Simulation summary

DFT-r2SCAN gives Bi2GeMg [I-42d] (remark: without LO-TO splitting) a top zone-centre optical mode of 233 cm-1.